crystal	symmetry	functional	result
AgAuCaSr	F-43m	PET-OMat-S (machine-learned potential)	formation energy -0.52 eV per atom
NiFePt2Ca4N2	I4/mmm	DFT-PBEsol	density of states within about 0.4 eV of the Fermi level 0.420 states/eV per atom; spin polarisation near the Fermi level -14.68 %; shear modulus (Hill average) 48.85 GPa; Young's modulus (Hill average) 124.5 GPa; highest zone-centre vibration of the computed cell 872.5 cm⁻¹; largest spin moment on one atom 1.273 μB